Simulation summary

compound & case & method & remark & result \\
\hline
breakdown of CCCCC already adsorbed on iridium (211) into CCC* and C2* & - & optB88-vdW//rev-vdW-DF2 & not checked against measurements & reaction energy (each species adsorbed separately) -0.35 eV \\
bare a-HfO2 & ligand transfer O* + NbF5 → O-NbF4* + F*, which hands F to a top Hf atom (originally bonded to 5 O), lateral cell area of 1.19 nm² & RPBE//r²SCAN+rVV10 & not checked against measurements; one patch of a glass that a learned potential made & reaction energy (from the separated reactants to the product) -1.45 eV \\
the reaction Al(CH3)2Cl2* + TaCl4* → Ta(CH3)Cl4* + Al(CH3)Cl2* on Al-terminated Al3Ta(110) & - & rev-vdW-DF2 & this method puts whole depositions too far uphill; the program warned about an electronic state & reaction energy (each species adsorbed separately) 0.38 eV \\
F-terminated Si0.5Ge0.5(100)-(2×1) surface with one F per dimer atom & etch step (*Ge)(*Si)SiF2 + H(g) → (*Si)SiHF2 + *Ge• (H• breaking the Si-Ge back bond, from the Si side; once the site has reacted with 1 F2), initial bonded neighbors of one Si at the site: F 1.59 Å, F 1.59 Å, Si 2.34 Å, Ge 2.38 Å, 1.22 nm² slab cell & HSE06-D3(BJ)//r²SCAN+rVV10 & not checked against measurements; its electronic state is in doubt; one random arrangement of the alloy & reaction energy (from the separated reactants to the product) -1.29 eV \\
amorphous SiO2 with 4.1 OH/nm² & reaction [C4H10O3P]* + Ru(PhEt)(Et-chd) → [C4H10O3P]Ru(PhEt)* + Et-chd (Ru(PhEt)(Et-chd) = (1-ethyl-1,4-cyclohexadiene)(ethylbenzene)ruthenium) at a full inhibitor layer of butylphosphonic acid (bound by BuPO3H2 + OH* → PC4H10O3* + H2O; 3.4 per nm²), less one molecule per cell,, lateral cell area: 1.45 nm² & rev-vdW-DF2//r²SCAN+rVV10 & not checked against measurements; a spectator ligand has slipped on or left its metal; one patch of a glass that a learned potential made; the separated products may be too high; the slab has a lower form & reaction energy (from the separated reactants to the separated products) 2.47 eV \\
the reaction CH2CHCH(CH2)O* → CH2CHCHCH2* + O* on Mo(110) & - & r²SCAN+rVV10//rev-vdW-DF2 & not checked against measurements & reaction energy (each species adsorbed separately) -1.98 eV \\
otherwise hydrogen-terminated silicon (001)-(2×1) with one antimony atom in the nearest equivalent top site not bonded to the reaction site & reaction Cl* + H* → HCl(g) (recombinative desorption) at neighbouring atoms of two dimers in one row (Si-Cl and Si-H), hydrogen-free antimony atom, 2.36 nm² lateral cell & HSE06-D3(BJ)//r²SCAN+rVV10 & not checked against measurements & reaction energy (to the separated products) 3.16 eV; reaction energy (to the adsorbed products, before desorption) 2.93 eV; desorption energy of the gaseous product 0.23 eV \\
pristine W(110) & reaction Hf(MeCp)2Me(OMe) → Hf(MeCp)2(OMe)* + Me* (Hf(MeCp)2Me(OMe) = methoxo(methyl)bis(methylcyclopentadienyl)hafnium) at a full inhibitor layer of 3-hexyne (bound by hexyne → C6H9* + ½ H2; 3.4 per nm²), lateral cell area: 1.48 nm² & rev-vdW-DF2//r²SCAN+rVV10 & not checked against measurements; a product has no bond to the surface, and might desorb & reaction energy (from the separated reactants to the adsorbed products) 0.71 eV \\
the reaction cyclo[CCH(O)CH2CHCHCH]* + O* → cyclo[CCH(O)CHCHCHCH]* + OH* on Ru(10-11) & - & r²SCAN+rVV10//rev-vdW-DF2 & not checked against measurements & reaction energy (each species adsorbed separately) 0.02 eV \\
the reaction SiH3OCH3* → SiH2OCH3* + H* on Si-terminated NbSi2(10-12) & - & RPBE//rev-vdW-DF2 & not checked against measurements; the surface itself rearranges & reaction energy (each species adsorbed separately) -0.49 eV \\
wurtzite-type CoO(0001) surface with a bridging OH coverage of 5.7 nm⁻² (model of the native oxide of Co) & reaction [C2H3O2]* + HfCl4 → Cl* + [C2H3O2]HfCl3* at a full inhibitor layer of acetic acid (bound by AcOH + OH* → C2H3O2* + H2O; 5.7 per nm²), less one molecule per cell,, lateral cell area: 1.40 nm² & r²SCAN+rVV10 & not checked against measurements; other bonds change too & reaction energy (from the separated reactants to the adsorbed products) -1.95 eV \\
the reaction SiHBr2* → SiBr2* + H* on Si-terminated tetragonal MoSi2(112) & - & rev-vdW-DF2 & not checked against measurements & reaction energy (each species adsorbed separately) -0.29 eV \\